Computed values

[HSE06] 4H-SiC in P63mc, Au on Si's site, 4H polytype, charge 0, spin 3/2, on the hexagonal site of Si, about C3v symmetry, nucleus: C with 3 Si at 1.85 Å and 1 Au at 2.13 Å, 2.13 Å from the atom with the most spin: isotropic ¹³C hyperfine coupling constant = 14.5 MHz, dipolar ¹³C hyperfine coupling constant T (A∥ = a_iso + 2T) = 10.6 MHz, net unpaired spin inside the atomic Voronoi polyhedron = 0.385 electrons, PAW-sphere s spin population of the atom = 0.013 electrons, integrated p spin density inside the atomic PAW sphere = 0.199 electrons